Computed values

Task: estimate the PBE0-D3(BJ)//ωB97X-D3(BJ) result for the gas-phase silylation Si(CH3)3(N(CH3)2) + SiH4 → CH3Si(CH3)2SiH3 + HN(CH3)2 (remark: not checked against measurements).
Answer: ΔH_rxn at 298 K 49.7 kJ mol⁻¹

Q: What does ωB97M-V//PBE0-D3(BJ) give for the gas-phase reaction MgEt2 → MgHEt + C2H4 (remark: not checked against measurements)?
A: The enthalpy of reaction at 298 K is 93.5 kJ mol⁻¹, the ΔG (298 K, 1 bar) is 52 kJ mol⁻¹, the ΔG (500 K, 1 bar) is 21 kJ mol⁻¹ and the ΔG (700 K, 1 bar) is -9 kJ mol⁻¹.

Q: What does PW6B95-D3(BJ)//ωB97X-D3(BJ) give for the gas-phase ligand exchange SiCl(CH3)3 + BH3 → SiH(CH3)3 + BH2Cl (remark: not checked against measurements)?
A: The ΔH_rxn at 298 K is 11.8 kJ mol⁻¹.

Q: What does ωB97M(2)//PBE0-D3(BJ) give for the gas-phase reaction SiF(CH3)3 → Si(CH2)(CH3)2 + HF (remark: not checked against measurements)?
A: The enthalpy of reaction at 298 K is 365.0 kJ mol⁻¹.

Task: estimate the ωB97M(2)//PBE0-D3(BJ) result for the gas-phase reaction Zr(nPr)(NMe2)3 → ZrH(NMe2)3 + propene (remark: not checked against measurements).
Answer: enthalpy of reaction at 298 K 106.0 kJ mol⁻¹

Task: estimate the r²SCAN-D4//ωB97X-D3(BJ) result for the gas-phase reaction RuCp2 + SiH(OSiH3)3 → RuHCp + Si(OSiH3)3(cyclo[CHCHCHCHCH]) (second reactant: a molecular model of a hydride; surface modeled: silica) (remark: not checked against measurements).
Answer: ΔH_rxn at 298 K 329.2 kJ mol⁻¹

Task: estimate the PBE0-D3(BJ)//ωB97X-D3(BJ) result for the metathesis reaction Zn(C2H5)2 + Si2H6 → ZnH(C2H5) + CH3CH2SiH2SiH3 in the gas phase (remark: not checked against measurements).
Answer: ΔH_rxn at 298 K -22.9 kJ mol⁻¹

Task: estimate the r²SCAN-D4//PBE0-D3(BJ) result for the gas-phase reaction Ta(tBu)F4 → TaHF4 + Me2C=CH2 (remark: not checked against measurements).
Answer: enthalpy of reaction at 298 K 120.4 kJ mol⁻¹

Q: What does ωB97M-V//ωB97X-D3(BJ) give for the gas-phase silylation reaction MoO2Cl2 + Si2H6 → MoO2(SiH3)Cl + SiH3Cl (remark: not checked against measurements; a species has a lower, rearranged form)?
A: The ΔH_rxn at 298 K is 13.2 kJ mol⁻¹, the free enthalpy of reaction ΔrG at 100 °C and 1 bar is 8.1 kJ mol⁻¹, the free enthalpy of reaction ΔrG at 200 °C and 1 bar is 7.1 kJ mol⁻¹, the free enthalpy of reaction ΔrG at 300 °C and 1 bar is 6.2 kJ mol⁻¹ and the free enthalpy of reaction ΔrG at 400 °C and 1 bar is 5.5 kJ mol⁻¹.

Task: estimate the PBE0-D3(BJ) result for the gas-phase reaction Sn(NEtMe)4 + HF → SnF(NEtMe)3 + HNEtMe (remark: not checked against measurements).
Answer: enthalpy of reaction at 298 K -71.5 kJ mol⁻¹ and ΔS(298 K, 1 bar) for the reaction 47 J/(mol K)

Q: What does ωB97M-V//ωB97X-D3(BJ) give for the gas-phase conversion of PtCl2(CO)2 to Pt(NH2NH)Cl(CO)2 via protonolysis by N2H4 with release of HCl (remark: this method missed its lab check on transition metals' reaction enthalpies)?
A: The ΔH_rxn at 298 K is 54.9 kJ mol⁻¹, the free enthalpy of reaction ΔrG at 100 °C and 1 bar is 60.4 kJ mol⁻¹, the free enthalpy of reaction ΔrG at 200 °C and 1 bar is 61.8 kJ mol⁻¹, the free enthalpy of reaction ΔrG at 300 °C and 1 bar is 62.9 kJ mol⁻¹ and the free enthalpy of reaction ΔrG at 400 °C and 1 bar is 63.8 kJ mol⁻¹.

Q: What does CCSD(T)//ωB97X-D3(BJ) give for the gas-phase reaction HfCpCl3 + Si(NH2)(OSiH3)3 → Hf(NH2)CpCl2 + SiCl(OSiH3)3 (second reactant: a molecular model of an amino group on oxide; surface modeled: silicon oxynitride) (remark: not checked against measurements)?
A: The ΔH_rxn at 298 K is 52.9 kJ mol⁻¹.

Task: estimate the r²SCAN-D4//ωB97X-D3(BJ) result for the gas-phase ligand exchange TaF5 + AlI3 → TaF4I + AlFI2 (remark: not checked against measurements).
Answer: ΔH_rxn at 298 K 13.5 kJ mol⁻¹

Task: estimate the CCSD(T)//PBE0-D3(BJ) result for the gas-phase reaction Si(OiPr)4 + NH3 → Si(NH2)(OiPr)3 + iPrOH (remark: not checked against measurements).
Answer: enthalpy of reaction at 298 K 58.5 kJ mol⁻¹

Q: What does ωB97M-V//ωB97X-D3(BJ) give for the gas-phase oxidative addition MoHCp(CO)2 + SiH4 → MoH2(SiH3)Cp(CO)2 (remark: this method missed its lab check on transition metals' reaction enthalpies; the bond is only partly broken in the product)?
A: The ΔH_rxn at 298 K is -142.1 kJ mol⁻¹, the free enthalpy of reaction ΔrG at 100 °C and 1 bar is -84.5 kJ mol⁻¹, the free enthalpy of reaction ΔrG at 200 °C and 1 bar is -69.0 kJ mol⁻¹, the free enthalpy of reaction ΔrG at 300 °C and 1 bar is -53.8 kJ mol⁻¹ and the free enthalpy of reaction ΔrG at 400 °C and 1 bar is -38.8 kJ mol⁻¹.

Q: What does CCSD(T)//PBE0-D3(BJ) give for the gas-phase reaction Al(CH3CH(CH2)CH3)2Cl → AlH(CH3CH(CH2)CH3)Cl + CH3C(CH2)CH3 (remark: the same calculation in ωB97M-V missed its lab check)?
A: The enthalpy of reaction at 298 K is 107.1 kJ mol⁻¹.